Calculated properties

* Ga3NAs2 (Imm2): PBEsol+D3(BJ) density of states N(E) averaged over approximately EF ± 0.2 eV 0.038 states/eV per atom
* Ta2SSe3 (Pm): rev-vdW-DF2 density of states N(E) averaged over approximately EF ± 0.2 eV 0.704 states/eV per atom
* CoPtGeSi (Pmn21), (100) slab, 8.7 Å film: PBEsol density of states N(E) averaged over approximately EF ± 0.2 eV 0.600 states/eV per atom
* Na2Au (I4/mcm), (100) slab, 14.8 Å film: r2SCAN+SOC (remark: doubtful) density of states N(E) averaged over approximately EF ± 0.2 eV 0.309 states/eV per atom
* NbTa (Cmmm), (100) surface, 8.2 Å film: PBEsol density of states N(E) averaged over approximately EF ± 0.2 eV 0.907 states/eV per atom
* ditungsten boride (I4/mcm), (101) slab, 9.1 Å film: PBE density of states N(E) averaged over approximately EF ± 0.2 eV 0.610 states/eV per atom
* Co3Ge2 (P-6m2), (11-20) slab, 7.8 Å film: r2SCAN+rVV10 density of states N(E) averaged over approximately EF ± 0.2 eV 0.626 states/eV per atom, near-EF spin polarization -21.69 %, maximum local spin moment 1.494 μ_B
* In2PSb, (11-20) thin film, about 8 Å thick (on the ordered crystal's own axes): r²SCAN density of states N(E) averaged over approximately EF ± 0.2 eV 0.451 states/eV per atom
* W2MoSi6 (C2/m), (100) slab, 5.9 Å film: PBEsol density of states N(E) averaged over approximately EF ± 0.2 eV 0.485 states/eV per atom
* HfTiN2 (P4/mmm), (110) slab, 8.8 Å film: LDA density of states N(E) averaged over approximately EF ± 0.2 eV 0.490 states/eV per atom
* TiMoC (P3m1), (11-20) slab, 6.0 Å film: LDA density of states N(E) averaged over approximately EF ± 0.2 eV 0.917 states/eV per atom
* LaMnFeGe2 (I-4m2), (100) slab, 8.2 Å film: PBE density of states N(E) averaged over approximately EF ± 0.2 eV 0.746 states/eV per atom, near-EF spin polarization -28.16 %, maximum local spin moment 2.774 μ_B
* InGa (Pm-3m), (110) slab, 12.5 Å film: PBEsol (remark: doubtful) density of states N(E) averaged over approximately EF ± 0.2 eV 0.510 states/eV per atom
* ThPd (Pnma): rVV10 density of states N(E) averaged over approximately EF ± 0.2 eV 0.895 states/eV per atom
* LaFeSi (P4/nmm), (100) surface, 12.1 Å film: r²SCAN (remark: doubtful) density of states N(E) averaged over approximately EF ± 0.2 eV 1.027 states/eV per atom
* MnPt3, (111) film, about 9 Å thick, with Mo for the outermost Mn: PBE density of states N(E) averaged over approximately EF ± 0.2 eV 0.786 states/eV per atom, near-EF spin polarization 11.83 %, maximum local spin moment 3.862 μ_B